Simulation summary

Calculations on V_La-mediated Ga_La diffusion in hexagonal La₂O₃ (q = -3) with r2SCAN yield a (0 0 1) in-plane migration barrier of 1.49 eV, an energy at the top of the highest solute-atom jump of 1.20 eV and an upper bound on the 3D migration barrier of 1.97 eV. Calculations on a random alloy of La1.25Lu0.75O3 (Ia-3) with HSE06 yield a computed E_gap of 4.84 eV. With r2SCAN+U, we obtain for the (010) surface plane of Zn₃V₄(PO₄)₆ (P-1) (top layer O (out of VO₃), then VO₂ (out of VO₃) and P) a surface formation energy of 0.92 J/m2. With r2SCAN with HSE06 band edges, we obtain for N on O's site in Lu3Ga5O12 (Ia-3d) an emission bandwidth at room temperature for electron capture by a center of charge 0 of 0.67 eV. Calculations on the (011) surface plane of Y₂Ge₃ (Immm) (top layer half a layer of Ge, then Y) with r2SCAN yield an E_vac − E_F of 3.78 eV. With HSE06, we obtain for the (0001) surface plane of WMoS₄ (P-6m2) (top layer S, then Mo, from the bulk band edges) an electron affinity (EA) of 4.22 eV. With DD-RSH-CAM, we obtain for a native Al interstitial (Alᵢ) in rhombohedral BiAlO₃ (R3c) a charge-state transition level (+3/+1) referenced to the VBM of 4.00 eV, a charge-state transition level (+3/+1) under the CBM of 0.69 eV, a charge-state transition level (+1/0) referenced to the VBM of 4.05 eV and a charge-state transition level (+1/0) under the CBM of 0.64 eV. Calculations on a vacancy on the O sublattice (VO) in ZnZrNb₂O₈ (P2) (site 2e at 0.28 0.8 0.81) with r2SCAN with HSE06 band edges (remark: further charges may be stable) yield a no. of unpaired e⁻ (charge +2) of 0.00, a no. of unpaired e⁻ (charge +1) of 1 and a no. of unpaired e⁻ (charge 0) of 0.00. Calculations on a neutral vacancy on the Bi sublattice (VBi) in BiSbTe₃ (P2/m) (Bi-rich) with r2SCAN+rVV10 yield a formation enthalpy of 1.48 eV. With r2SCAN, we obtain for the (201) surface plane of CuO (P4₂/mmc) (top layer Cu, then O) an E_vac − E_F of 5.42 eV. As measured, CuO (C2/c) has a work function of 5.34 eV (photoelectric threshold of semiconductor, surface possibly not fully clean). Calculations on Gd on the Cu site (GdCu) in monoclinic Cu₂GeS₃ (site 4a at 0 0.08 0, in the growth that favours it most) with r2SCAN with HSE06 band edges (remark: further charges may be stable) yield a formation energy with the Fermi level at midgap of 2.76 eV. With r2SCAN with HSE06 band edges, we obtain for S on the N site (SN) in c-Zr₃N₄ (I-43d) (in equilibrium with the phases into which the crystal would decompose) a formation energy with the Fermi level at midgap of 3.19 eV.